r²SCAN+rVV10 gives Bi2 O2 S1 in I4/mmm (face: (0 0 1)) a surface energy of the lowest termination of (001) of 0.64 J/m².
DFT-r2SCAN predicts that N20 Zr19 in R3̄m (face: (0 0 1)) has a surface energy of the lowest termination of (001) of 0.21 J/m² and a work function of the lowest termination of (001) of 6.64 eV.
DFT-r2SCAN gives N5 Sr2 Zr3 in R3̄m (face: (0 0 1)) a surface energy of the lowest termination of (001) of 1.24 J/m² and a work function of the lowest termination of (001) of 3.20 eV.